DFT results

Crystal  Symmetry  System  Functional  Result
rock-salt KCl  Fm-3m  electrons  r²SCAN with spin–orbit coupling  thermoelectric power at 600 K and a carrier density of 1e+18 cm⁻³ -480 μV K⁻¹; thermoelectric power at 600 K and a carrier density of 1e+19 cm⁻³ -285 μV K⁻¹; thermoelectric power at 600 K and a carrier density of 1e+20 cm⁻³ -114 μV K⁻¹
Sc2Ru12P7  P-6  -  DFT (r2SCAN)  T_c (μ* = 0.10) 2.0 K; T_c (μ* = 0.16) 0.45 K
LaAlH6  R-3m  negative charge carriers (e⁻)  r²SCAN with spin–orbit coupling  thermoelectric power at 300 K and a carrier density of 1e+18 cm⁻³ -480 μV K⁻¹; thermoelectric power at 300 K and a carrier density of 1e+19 cm⁻³ -297 μV K⁻¹; thermoelectric power at 300 K and a carrier density of 1e+20 cm⁻³ -162 μV K⁻¹; thermoelectric power at 300 K and a carrier density of 1e+21 cm⁻³ -65 μV K⁻¹
ordered Hg0.25Zn0.75S  P-43m  -  DFT (r2SCAN)  mean longitudinal optical phonon energy 32 meV